First-principles data

## ordered MgTe$_{0.5}$Se$_{0.5}$ in P3m1, No. 156, substitutional lithium on the magnesium site, 1a position (0, 0, 0), optimal growth conditions for forming this defect
r2SCAN+rVV10 with HSE06 band edges results
remark: further charges may be stable
formation energy (E$_{F}$ = E$_{g}$/2): 0.29 eV

## Zr3Ru4Sb in R-3m, (01-12) surface, ending in half a plane of Zr over 2 Ru
DFT (r2SCAN) results
m$_{loc}$ of the uppermost Ru sites: 0.00 Bohr magnetons

## Bi2 Ca1 Mg2 in P-3m1, No. 164, (0001) slab, terminated by Mg over Bi
r2SCAN+rVV10 results
directionally averaged tensile surface stress: 0.2 N/m

## half-Heusler HfCoSb in F-43m, O on Sb's site
r2SCAN with HSE06 band edges results
remark: further charges may be stable
(0/1-) charge transition level above the VBM: 0.68 eV
(0/1-) charge transition level below the CBM: 0.80 eV
(1-/2-) charge transition level above the VBM: 0.99 eV
(1-/2-) charge transition level below the CBM: 0.48 eV
(2-/3-) charge transition level above the VBM: 1.20 eV
(2-/3-) charge transition level below the CBM: 0.28 eV

## 4H-SiC in P63mc, vacancy of C next to a vacancy of Si
hybrid DFT (HSE06) results
remark: v_Si can rearrange into a lower defect
binding energy (V$_\text{C}$[2+] + V$_\text{Si}$[1-] -> (V$_\text{C}$-V$_\text{Si}$)[1+], positive if bound): 3.27 eV
binding energy (V$_\text{C}$[1+] + V$_\text{Si}$[1-] -> (V$_\text{C}$-V$_\text{Si}$)[0], positive if bound): 3.90 eV
binding energy (V$_\text{C}$[0] + V$_\text{Si}$[1-] -> (V$_\text{C}$-V$_\text{Si}$)[1-], positive if bound): 3.67 eV
binding energy (V$_\text{C}$[0] + V$_\text{Si}$[2-] -> (V$_\text{C}$-V$_\text{Si}$)[2-], positive if bound): 3.77 eV
binding energy (V$_\text{C}$[0] + V$_\text{Si}$[3-] -> (V$_\text{C}$-V$_\text{Si}$)[3-], positive if bound): 3.39 eV

## ordered AgGaTe$_{0.5}$Se$_{1.5}$ in C2, No. 5, substitutional strontium on the silver site
r2SCAN+rVV10 with HSE06 band edges results
(1+/0) charge transition level above the VBM: 1.35 eV
(1+/0) charge transition level below the CBM: 0.01 eV

## At1 Fe1 O2 Sb1 in P2$_{1}$/m, No. 11
hybrid DFT (HSE06) results
calculated monolayer bandgap E$_{g}$: 2.10 eV

## Ag3 Ca4 Sn1 in R-3m, No. 166, (10-11) slab, terminated by Ca over Ag, Ca and Sn
DFT (r2SCAN) results
vacuum work function: 2.67 eV